- O₂SnZn (P4mm): LDA theoretical E_g^dir 1.645 eV
- As₂IrMg (R3m), at 3 GPa: PBE near-Fermi-level density of states (DOS, window half-width ≈ 0.2 eV) 0.518 states/eV per atom, mean magnitude of the group velocity on the Fermi surface 4.960 10⁵ m/s
- Mo₆Ti (Fmmm), under biaxial strain of -1.6% in the (010) plane: PBEsol near-Fermi-level density of states (DOS, window half-width ≈ 0.2 eV) 0.703 states/eV per atom, energy difference ΔE with respect to the unstrained lattice 10.84 meV/atom, mean in-plane stress (negative in compression) -6.902 GPa
- CoFe₂Ni (I4/mmm): MEAM (force field) (remark: doubtful: it relaxed to a cell whose proportions differ from the given one's by over 8%) V/N 11.5 Å³/atom